First-principles data

crystal	symmetry	theory	E_form [eV atom⁻¹]
tetragonal RhSmP	I4₁md	PET-OMat-S (machine-learned potential)	-1.25
monoclinic Ga₄In₃AlN₆Sb₂	Pm	DFT-r2SCAN	-0.20